DFT results

| Compound | Method | Electron barrier from the first layer into the second [eV] | Hole barrier from the first layer into the second [eV] | Computed first layer's gap [eV] | Computed second layer's gap [eV] |
|---|---|---|---|---|---|
| GaAs–In0.3125Al0.6875P heterointerface, pseudomorphic on GaAs(001) | HSE06 + spin-orbit coupling | -0.005 | 0.787 | 1.304 | 2.087 |